Calculated properties

We ran ωB97M-V/SMD//B3LYP-D4 on the second transition state in the aqueous cleavage of the Si-O bond of Si(OH)2-O in the ring Si(OH)2O(SiH2O)2 (a cluster model of strained SiO2) by F⁻ with NH4⁺ (3 further explicit waters, etchant at 1 mol/L, its parts already together, associative path; at this point: Si-O breaks) and found that its Wiberg bond index of the Si–O bond to the leaving group is 0.20, its intrinsic atomic orbital (IAO) charge on the Si center is 1.96 e and its charge of the departing O atom in the intrinsic atomic orbital basis is -1.07 e.

When an O atom (bonded to 3 Ga; 3.51 Å from the defect) at interstitial H (charge -1; as H on metal; nearest metals Ga at 1.5 Å, Ga at 2.5 Å, Ga at 3.0 Å, Ga at 3.1 Å and Ga at 3.3 Å) in amorphous In-Ga-O with In:Ga = 1:2 is calculated with r²SCAN (remark: not checked against measurements; a learned potential made the glass; usually not the lowest form at this charge; without the cell's charged background, about 0.2 eV higher per unit of positive charge; with the core hole its sign may differ), the initial-state O 1s binding energy relative to the average for oxygen in the defect-free film is 0.86 eV and the initial-state chemical shift of the O 1s XPS binding energy from the same atom's defect-free value is 0.10 eV.

We ran r²SCAN on chromium diffusion via vacancies in Ti₂N (space group P4₂/mnm, no. 136) (on Ti's site, paired with a vacancy of Ti) (remark: not checked against measurements) and found that its Eb(solute–vacancy), with Eb > 0 for attraction is 0.25 eV.

We ran r²SCAN on an In atom (bonded to 5 O; to 6 O without the defect; 2.32 Å from the defect) at an O vacancy (charge +2; the missing O was bonded to 2 In and 2 Zn; nearest metals Zn at 2.1 Å, Zn at 2.2 Å, In at 2.3 Å, In at 2.8 Å and In at 3.3 Å) in amorphous In-Zn-O with In:Zn = 1:1 (remark: not checked against measurements; a learned potential made the glass; without the cell's charged background, about 0.2 eV higher per unit of positive charge; with the core hole its sign may differ) and found that its initial-state In 1s binding energy relative to the average for indium in the defect-free film is 0.40 eV and its initial-state chemical shift of the In 1s XPS binding energy from the same atom's defect-free value is 0.31 eV.

When the wet-etch step in which aqueous F⁻ breaks the Ti-O bond of the TiO₂ cluster model Ti(OH)F₂-OTi(OH)₃ (3 further explicit waters, etchant at 1 mol/L, a path on which the metal first binds the new group) is calculated with PBE0-D3(BJ)/SMD//B3LYP-D4 (remark: this method missed its lab check; the metal has fewer neighbors than in many solids, so may react far more easily than its film; the metal may hold too few waters; ωB97M-V's barriers on metals are below measured ones; forms with a further bridge, which can be much lower, were left out), the Δ‡G at 25 °C (greatest increase from the reactants or any preceding local minimum) is 30.6 kJ/mol and the log10 of the pseudo-first-order Eyring rate constant per bond in s⁻¹ at 25 °C and 1 mol/L etchant is 7.4.

When a near-interface V_Ga for Si₃N₄ on polar-face Al₀.₂₅Ga₀.₇₅N (5.8 Å into the Al0.25Ga0.75N from interface 1, the metal face, (0001), of Al0.25Ga0.75N against Si3N4, at a site bonded to 4 N) is calculated with HSE (remark: one site in one model; the defect moves or rebonds away from this site; this method missed its lab check), the isotropic part of the 14N hyperfine tensor at the atom with the largest spin, charge state +4 is 30.9 MHz.

We ran r²SCAN on an O atom (bonded to 2 In and 1 Ga; 2.73 Å from the defect) at an O vacancy with one H 3.5 Å away (charge -1; as H on metal; the missing O was bonded to 2 In and 1 Ga; the metals nearest to the vacant site are In at 1.7 Å, In at 1.8 Å, In at 2.1 Å, In at 3.0 Å and In at 3.6 Å) in amorphous mixed oxide of indium, gallium and zinc in the atomic proportions 4:1:1 (remark: such values missed their lab check; a learned potential made the glass; it may ionize in a larger cell; metals trap two of the electrons, and in HSE06 such forms are almost never as stable as charge +1) and found that its electric quadrupole coupling constant C_Q of the O-17 nucleus is -3.58 MHz and its asymmetry parameter η of the electric field gradient tensor is 0.87.

We ran DD-r2SCAN on the (S(O) + Hᵢ) complex in baddeleyite-type HfO₂ (on the O site with 3 Hf neighbours at a mean 2.08 Å, net spin 1 μB at charge +2 and 0 μB at charge +1) (remark: it has rearranged away from the named sites; one charge is never the lowest (negative U); the host also self-traps holes; such values missed their lab check) and found that its emission FWHM at 0 K for hole capture in charge state +1 is 0.48 eV.

We ran r2SCAN+rVV10 on Mn_n (n = 2) on O-precovered W(110) (½ ML O in threefold hollows, 2×1 periodicity) (lowest form found, including any reaction with the surface) (remark: it reacts with the surface, and a lower structure may well be missing) and found that its r_min(Mn-Mn) within the cluster is 2.57 Å, its shortest bond length to surface O is 2.04 Å, its cluster charge by Bader (QTAIM) partitioning is 1.28 e, its sum of the Hirshfeld spin moments of the cluster atoms is 0.5 μ_B and its cluster–support adhesion energy, E_adh (gas-phase cluster fixed in the adsorbed geometry as reference, positive for binding) is 5.19 eV.

When a Si atom (bonded to 3 Si at 2.31 to 2.34 Å and 1 In at 2.52 Å; bonded to the added In; 5.2 Å into the Si from the interface) at In on Si's site with added H (charge 0; 3.2 Å into the Si from the interface) in a stack of SiO2 on Si(001) is calculated with r2SCAN ΔSCF on HSE06 geometries (remark: atoms' shifts narrowly missed their lab check; one small model of the interface; the frozen core made Si's shifts 12% too large in test molecules), the Si 2p binding energy minus its mean over interior atoms of the silicon without the defect is -0.41 eV.

When interstitial Ge at the 90° Shockley partial in Si (space group Fd-3m) (Burgers vector 1/6⟨112⟩, line along ⟨110⟩, glide plane (111), core structure: glide set, with the single-period reconstruction, one defect per 15.4 Å of line) is calculated with r²SCAN, the shortest bond length of Ge at the dislocation core in the 0 charge state is 2.40 Å, the Löwdin charge on Ge at the dislocation core in charge state 0 is -0.07 e, the distance from the dislocation core center to the most stable site, q = 0 is 3.2 Å and the excess Voronoi cell volume in the defect-free core at its preferred segregation site (charge state 0) is 3.1 %.

When an O atom (bonded to 1 In, 1 Ga and 1 Zn; 3.46 Å from the defect) at an O vacancy (charge +2; the missing O was bonded to 1 In, 2 Ga and 1 Zn; nearest metals In at 2.3 Å, Ga at 2.3 Å, Ga at 2.4 Å, Zn at 2.9 Å and Ga at 3.0 Å) in amorphous mixed oxide of indium, gallium and zinc in the atomic proportions 3:2:1 is calculated with r²SCAN (remark: such values missed their lab check; a learned potential made the glass; the sign means little, as η is near 1), the electric quadrupole coupling constant C_Q of the O-17 nucleus is 4.28 MHz and the asymmetry parameter η of the electric field gradient tensor is 0.91.